r2SCAN predicts that Hf8Pd3Rh (space group P4/mmm) has a R at λ = 450 nm of 53 %, a R at λ = 550 nm of 56 %, a R at λ = 633 nm of 60 % and a R at λ = 650 nm of 59 %.
r2SCAN predicts that Cu3SiY2 (space group Pmm2) has a R at λ = 450 nm of 41 %, a R at λ = 550 nm of 60 %, a R at λ = 633 nm of 65 % and a R at λ = 650 nm of 65 %.
r2SCAN predicts that Hf2Rh3Zr (space group P-3m1) has a R at λ = 450 nm of 37 %, a R at λ = 550 nm of 48 %, a R at λ = 633 nm of 57 % and a R at λ = 650 nm of 58 %.
r2SCAN gives BaPtSi4 (space group C2/m) a R at λ = 450 nm of 51 %, a R at λ = 550 nm of 53 %, a R at λ = 633 nm of 53 % and a R at λ = 650 nm of 53 %.
r2SCAN gives InMgY (space group P-62m) a R at λ = 450 nm of 54 %, a R at λ = 550 nm of 61 %, a R at λ = 633 nm of 60 % and a R at λ = 650 nm of 62 %.
r2SCAN predicts that Co2RuGaC (space group P4/mmm) has a R at λ = 450 nm of 47 %, a R at λ = 550 nm of 52 %, a R at λ = 633 nm of 55 % and a R at λ = 650 nm of 56 %.
r2SCAN gives AgNiS4 (space group P2/c) a R at λ = 450 nm of 29 %, a R at λ = 550 nm of 31 %, a R at λ = 633 nm of 33 % and a R at λ = 650 nm of 33 %.
r2SCAN gives FeMn3 (space group Cmmm) a R at λ = 450 nm of 59 %, a R at λ = 550 nm of 61 %, a R at λ = 633 nm of 58 % and a R at λ = 650 nm of 58 %.
r2SCAN gives Ba2SiZn5 (space group Cmcm) a R at λ = 450 nm of 49 %, a R at λ = 550 nm of 58 %, a R at λ = 633 nm of 66 % and a R at λ = 650 nm of 66 %.
r2SCAN gives AlMg2Zn (space group Pmmm) a R at λ = 450 nm of 85 %, a R at λ = 550 nm of 84 %, a R at λ = 633 nm of 82 % and a R at λ = 650 nm of 81 %.
r2SCAN predicts that LaNi2SnSb (space group P4/nmm) has a R at λ = 450 nm of 38 %, a R at λ = 550 nm of 44 %, a R at λ = 633 nm of 47 % and a R at λ = 650 nm of 47 %.
r²SCAN+rVV10 predicts that HfTe (space group P4/nmm) has a R at λ = 450 nm of 41 %, a R at λ = 550 nm of 44 %, a R at λ = 633 nm of 40 % and a R at λ = 650 nm of 39 %.
r2SCAN gives B2Hf2InRu5 (space group P4/mbm) a R at λ = 450 nm of 48 %, a R at λ = 550 nm of 46 %, a R at λ = 633 nm of 45 % and a R at λ = 650 nm of 44 %.
r2SCAN predicts that Co2Hf5Ir (space group I4/mcm) has a R at λ = 450 nm of 53 %, a R at λ = 550 nm of 55 %, a R at λ = 633 nm of 54 % and a R at λ = 650 nm of 55 %.
r2SCAN gives Ba3In3Rh2 (space group Cmcm) a R at λ = 450 nm of 52 %, a R at λ = 550 nm of 53 %, a R at λ = 633 nm of 56 % and a R at λ = 650 nm of 56 %.
r2SCAN predicts that La3Pd2Pt7 (space group R-3m) has a R at λ = 450 nm of 53 %, a R at λ = 550 nm of 58 %, a R at λ = 633 nm of 60 % and a R at λ = 650 nm of 60 %.
r2SCAN predicts that TiW2 (space group Fmmm) has a R at λ = 450 nm of 51 %, a R at λ = 550 nm of 53 %, a R at λ = 633 nm of 57 % and a R at λ = 650 nm of 57 %.
r²SCAN+rVV10 predicts that AuSn4Te5 (space group I4/mmm) has a R at λ = 450 nm of 69 %, a R at λ = 550 nm of 74 %, a R at λ = 633 nm of 76 % and a R at λ = 650 nm of 75 %.
r2SCAN predicts that BaIr2P2 (space group I4/mmm) has a R at λ = 450 nm of 33 %, a R at λ = 550 nm of 38 %, a R at λ = 633 nm of 38 % and a R at λ = 650 nm of 39 %.
r2SCAN gives Ge2KNa3Zn2 (space group Pm) a R at λ = 450 nm of 48 %, a R at λ = 550 nm of 49 %, a R at λ = 633 nm of 45 % and a R at λ = 650 nm of 45 %.
r2SCAN predicts that Ga2InMg4 (space group R-3m) has a R at λ = 450 nm of 76 %, a R at λ = 550 nm of 80 %, a R at λ = 633 nm of 78 % and a R at λ = 650 nm of 78 %.
r2SCAN gives Mg2In6Sn (space group P-1) a R at λ = 450 nm of 84 %, a R at λ = 550 nm of 83 %, a R at λ = 633 nm of 84 % and a R at λ = 650 nm of 84 %.
r2SCAN gives AsBLaRh3 (space group Cmcm) a R at λ = 450 nm of 45 %, a R at λ = 550 nm of 47 %, a R at λ = 633 nm of 49 % and a R at λ = 650 nm of 50 %.
r2SCAN predicts that RhGa2Al6 (space group P-62m) has a R at λ = 450 nm of 68 %, a R at λ = 550 nm of 71 %, a R at λ = 633 nm of 70 % and a R at λ = 650 nm of 70 %.